First-principles data

According to DFT (PBE), TiNbO4 (I-4m2) has a magnetization M of 0.10 μB per atom.
At the revTPSS level, VPd3Ni2SiGe2 (Pm) shows a magnetization M of 0.18 μB per atom.